| formula | space group | system | theory | remark | result |
|---|---|---|---|---|---|
| rhombohedral Zr-Nb-Fe-Co compound ZrNbFe3Co | R3m, No. 160 | - | DFT (r2SCAN) | doubtful | magnetic moment 0.00 Bohr magnetons per atom |
| monoclinic sodium gold gallium fluoride Na2AuGaF6 | C2/m, No. 12 | - | PET-MAD-S 1.6 (machine-learned potential) | without LO-TO splitting | highest Γ-point phonon frequency 564 cm-1 |
| MgMn2Rh3 | P4/mmm | - | MS1 | - | optical reflectance for 589 nm light 59.34 %; refractive index at 589 nm 2.296; imaginary refractive index (589 nm) 3.424; refractive index at 193 nm 0.931; imaginary refractive index (193 nm) 1.889 |
| rhombohedral Pb3Hg2S4Te | R3m, No. 160 | at 4 GPa | DFT (r2SCAN) | - | volume change -5.758 % |
| orthorhombic Dy-Ti-In-Ga compound DyTi2InGa3 | Fmm2, No. 42 | - | MACE-MPA-0 (machine-learned potential) | - | average volume per atom 18.7 Å³/atom |
| W4Ir2PtAg | Pmm2 | - | DFT (r2SCAN) | - | maximum distance from Ir to its first-shell neighbors 2.857 Å |
| monoclinic MgP2O6 | C2/m, No. 12 | - | DFT (r2SCAN) | - | electron effective mass 0.47 m₀ |
| TlMgBiI6 | P312 | - | MACE-MPA-0 (machine-learned potential) | without LO-TO splitting | highest Γ-point phonon frequency 188 cm-1 |
| rhombohedral La2BiSbO6 | R3, No. 146 | with the lattice vectors of Y2BiSbO6 | HSEsol | - | calculated band-gap energy 3.85 eV |
| orthorhombic La4BiAs2Te | Cmmm, No. 65 | - | DFT (r2SCAN) | - | average volume per atom 32.6 Å³/atom |
| orthorhombic Ba-Zn-Al compound Ba4Zn3Al | Pmm2, No. 25 | - | PET-OMAD-S (machine-learned potential) | - | B0 22 GPa |
| Pb2Mo2NO5 | P4/mmm | - | DFT (r2SCAN) | - | theoretical density 9.152 g/cm^3; average nearest-neighbor distance ⟨dNN⟩ 2.145 Å; unit-cell edge length a 3.972 Å; unit-cell edge length c 8.056 Å; mean Pb-site bond distance (CN = 12) 2.822 Å |